Relaxed structures from a DFT study of MoOCl4 adsorbed on Si-terminated Mo3Si(110) precovered with 14.8 O per nm²

They can include metastable forms and reference structures, such as a clean host or a free molecule. Learned potentials proposed many of the starting structures, and made any amorphous part.

A slab (Cl4Mo49O21Si24, net moment 1.8 μB), relaxed in rev-vdW-DF2 with the first 32 atoms held:
98
Lattice="11.9807 0 0 -3.9936 11.2955 0 0 0 25" pbc="T T F"
Si 5.99 0 6
Si 9.984 1.412 6
Si 1.997 2.824 6
Si 5.99 4.236 6
Si -1.997 5.648 6
Si 1.997 7.06 6
Si 5.99 8.472 6
Si -1.997 9.884 6
Mo 0.499 0.706 6.865
Mo 3.494 0.706 6.865
Mo -0.499 3.53 6.865
Mo 8.486 3.53 6.865
Mo 4.493 6.354 6.865
Mo 7.488 6.354 6.865
Mo 0.499 9.178 6.865
Mo 3.494 9.178 6.865
Mo 7.987 0.706 7.729
Mo 5.99 2.118 7.729
Mo 3.994 3.53 7.729
Mo 1.997 4.942 7.729
Mo 0 6.354 7.729
Mo -1.997 7.766 7.729
Mo 7.987 9.178 7.729
Mo 5.99 10.589 7.729
Mo 1.498 2.118 8.594
Mo 10.483 2.118 8.594
Mo 6.489 4.942 8.594
Mo 9.485 4.942 8.594
Mo 2.496 7.766 8.594
Mo 5.491 7.766 8.594
Mo -1.498 10.589 8.594
Mo 1.498 10.589 8.594
Si 7.97 7.104 9.418
Si 4.04 9.855 9.444
Si -3.976 11.291 9.449
Si 3.994 1.399 9.473
Si 7.991 2.8 9.461
Si -0.005 4.24 9.496
Si 3.986 5.68 9.456
Si -0.049 8.485 9.462
Mo 6.503 0.717 10.309
Mo 9.426 0.678 10.285
Mo -1.457 6.378 10.284
Mo 5.449 3.449 10.362
Mo 2.544 3.62 10.388
Mo 1.466 6.32 10.373
Mo -2.537 9.155 10.39
Mo 6.53 9.241 10.387
Mo -0.026 2.103 11.046
Mo 8.032 4.946 10.994
Mo 1.974 9.186 11.026
Mo 2.019 0.791 11.107
Mo 5.97 6.288 11.094
Mo 9.956 3.497 11.315
Mo 3.976 7.842 11.341
Mo 0.003 10.563 11.339
Mo 8.486 7.515 12.039
Mo 7.421 2.057 12.063
Mo 0.45 4.905 12.138
Mo 3.659 5.072 12.07
Mo -0.526 7.643 12.11
Mo 4.434 10.648 12.058
Mo 7.479 10.882 12.124
Mo 4.491 2.243 12.293
Si 6.244 8.494 12.758
Si -2.224 9.951 12.797
O 2.492 1.619 12.943
O -0.295 1.562 13.034
O 4.689 0.263 13.132
O 9.193 2.421 13.063
O -1.381 4.455 13.119
O 5.53 5.581 13.088
O 3.257 6.848 13.126
Si 6.786 4.507 13.193
O 4.709 8.848 13.175
O -0.725 9.47 13.217
Si 2.008 10.544 13.244
Si 9.27 5.41 13.292
Si 1.932 7.846 13.259
O 7.253 0.322 13.5
O 6.186 2.964 13.496
O -2.103 6.947 13.513
O 5.905 11.172 13.543
O 3.678 3.666 13.633
O 0.685 6.799 13.569
O 7.351 7.838 13.726
Si 10.257 1.461 13.842
O 1.051 3.915 13.771
O -3.355 10.422 13.829
Si 2.244 2.885 13.996
O 8.03 4.881 14.28
O 1.996 9.205 14.259
O 10.37 1.816 15.421
Cl 2.248 2.15 15.889
Cl -1.155 5.127 16.369
Mo 10.141 3.044 16.817
Cl 7.994 3.17 17.416
Cl -0.7 2.393 18.624

A slab (Cl4Mo49O21Si24), relaxed in rev-vdW-DF2 with the first 32 atoms held:
98
Lattice="11.9807 0 0 -3.9936 11.2955 0 0 0 25" pbc="T T F"
Si 5.99 0 6
Si 9.984 1.412 6
Si 1.997 2.824 6
Si 5.99 4.236 6
Si -1.997 5.648 6
Si 1.997 7.06 6
Si 5.99 8.472 6
Si -1.997 9.884 6
Mo 0.499 0.706 6.865
Mo 3.494 0.706 6.865
Mo -0.499 3.53 6.865
Mo 8.486 3.53 6.865
Mo 4.493 6.354 6.865
Mo 7.488 6.354 6.865
Mo 0.499 9.178 6.865
Mo 3.494 9.178 6.865
Mo 7.987 0.706 7.729
Mo 5.99 2.118 7.729
Mo 3.994 3.53 7.729
Mo 1.997 4.942 7.729
Mo 0 6.354 7.729
Mo -1.997 7.766 7.729
Mo 7.987 9.178 7.729
Mo 5.99 10.589 7.729
Mo 1.498 2.118 8.594
Mo 10.483 2.118 8.594
Mo 6.489 4.942 8.594
Mo 9.485 4.942 8.594
Mo 2.496 7.766 8.594
Mo 5.491 7.766 8.594
Mo -1.498 10.589 8.594
Mo 1.498 10.589 8.594
Si 11.969 0.025 9.445
Si 3.972 1.46 9.415
Si 3.995 5.643 9.441
Si 7.937 2.84 9.455
Si 0.048 4.231 9.452
Si 7.992 7.046 9.482
Si -0.015 8.438 9.476
Si 4.026 9.893 9.463
Mo 6.52 0.741 10.274
Mo -1.468 6.374 10.35
Mo 9.442 0.675 10.367
Mo 5.444 3.498 10.383
Mo 2.53 3.6 10.389
Mo 1.453 6.363 10.368
Mo -2.529 9.084 10.361
Mo 6.537 9.252 10.422
Mo 9.95 3.517 11.025
Mo 3.968 7.755 11.04
Mo 0.009 10.593 10.993
Mo 1.972 0.646 11.086
Mo 6.004 6.405 11.11
Mo 2.023 9.255 11.099
Mo -0.03 2.181 11.313
Mo 7.997 4.914 11.319
Mo 4.488 1.86 12.042
Mo 7.426 1.976 12.112
Mo 0.404 4.958 12.082
Mo 3.52 5.211 12.126
Mo 7.675 10.745 12.069
Mo -0.514 7.755 12.174
Mo 4.349 10.566 12.152
Mo 8.515 7.847 12.31
Si 2.24 2.839 12.76
Si 5.78 4.298 12.799
O 3.558 7.218 13.016
O 6.479 7.153 13.018
O 11.218 1.19 13.116
O 0.688 3.162 13.145
O 8.688 5.884 13.112
Si 1.912 7.042 13.098
Si 6.099 8.765 13.058
O 2.51 9.988 13.065
O -2.479 11.244 13.078
O 7.271 3.808 13.222
Si 9.87 2.136 13.276
Si 9.96 4.821 13.273
Si -1.242 10.155 13.253
Si 1.228 10.993 13.289
O 5.864 1.229 13.495
O 1.902 5.43 13.536
O -0.766 5.853 13.547
O -1.863 8.619 13.53
O 8.619 1.085 13.558
O 7.613 9.3 13.573
O 3.351 2.181 13.719
O 4.619 4.721 13.821
O 0.82 7.973 13.777
O 4.927 9.532 13.822
O 9.924 3.482 14.279
O -0.021 10.596 14.311
O 1.167 1.956 15.746
Cl 10.487 0.27 16.127
Cl -2.687 10.16 16.388
Mo 0.554 0.982 16.95
Cl -0.646 2.425 18.268
Cl 2.163 0.976 18.58
